Computed values

[DFT (r2SCAN)] W diffusion along the coincidence interface between Mo (110) and the (0001) face of β-Si3N4, 15:2 supercell match, relative rotation 19.5°, with the strain (3.6% and 1.5%) applied to Si3N4 (remark: this method missed its lab check; an idealized interface): energy of the substitutional W above the most stable state of W there = 0.00 eV, energy of the pair of substitutional W and a vacancy on Mo sites above the most stable state of W there = 0.91 eV, energy of the W interstitial or interstitialcy above the most stable state of W there = 0.92 eV